Simulation summary

With optB88-vdW, we obtain for graphite (carbon) (P63/mmc) (+1.5% shear, axes [11-20] and [0001]) an energy relative to the unstrained cell of 0.030 meV/atom and a shear stress of 0.070 GPa. Calculations on Nb2MoS2Se4 (P3m1) with r²SCAN+D3(BJ) yield a density of states within about 0.2 eV of the Fermi level of 0.574 states/eV per atom. With MACE-MPA-0 (machine-learned potential), we obtain for V7Cu (I4/mmm) a volume of 13.1 Å³ per atom. With optB86b-vdW, we obtain for MgNi2Ga (P42/mmc) (remark: doubtful: it includes the strain energy of another functional's geometry) an energy relative to the Fm-3m order of 18.40 meV/atom. With DFT (PBEsol), we obtain for MgMn2HfO6 (R3) a volume of 10.6 Å³ per atom. With BEEF-vdW, we obtain for Hf5AlRh4 (P4/mmm) (at 4.5 GPa) a density of states within about 0.2 eV of the Fermi level of 0.791 states/eV per atom. Calculations on LiHf2Cl6 (P-31m) with r2SCAN meta-GGA yield a calculated band gap of 0.00 eV. With r2SCAN meta-GGA, we obtain for Hg4PbSe4Te (Imm2) a volume of 32.7 Å³ per atom.